Simulation summary

r2SCAN ΔSCF on r2SCAN+rVV10 geometries run on ZnO(0001) (wurtzite, hydroxylated, 5.6 bridging OH/nm²), surface O atom (bonded to H and 2 Zn; accepting an H bond from O; 0.2 Å above the adsorbate-free surface's top heavy atom) beside reacted ZnEt2 (split into C2H5Zn (on O) and C2H5 (on Zn)), θ = 0.92 nm⁻² (remark: its lab check passed, but had no case like this; the slab has an unscreened polarization field; other products may be lower) finished: core-hole screening contribution to the O 1s BE shift relative to the substrate signal = 1.02 eV
PBEsol ΔSCF on HSE06 geometries run on amorphous SiO2 on amorphous InGaZnO4, O atom (bonded to 2 Zn at 1.98 to 2.00 Å and 2 In at 2.19 Å; 2.7 Å from the defect's centre; 6.4 Å into the amorphous InGaZnO4 from the interface) at interstitial O (charge -2; 4.4 Å into the amorphous InGaZnO4 from the interface) in a stack (remark: atoms' shifts narrowly missed their lab check; one small model of the interface; atoms move off their sites) finished: core-hole screening part of the oxygen 1s XPS peak shift from the mean position inside the defect-free amorphous InGaZnO4 layer = -0.02 eV
PBEsol ΔSCF on HSE06 geometries run on SiO2 on (11-20) 4H-SiC, O atom (bonded to 2 Si at 1.56 to 1.65 Å with an angle of 172°; 4.4 Å from the defect's centre; 4.6 Å into the amorphous SiO2 from the interface) at an O vacancy (charge -2; 2.0 Å into the amorphous SiO2 from the interface) in a stack (remark: atoms' shifts narrowly missed their lab check; one small model of the interface; its carriers may lie in a trap of the stack's own; the defect has rebonded away from its first site) finished: core-hole screening part of the oxygen 1s XPS peak shift from the mean position inside the defect-free amorphous SiO2 layer = -0.07 eV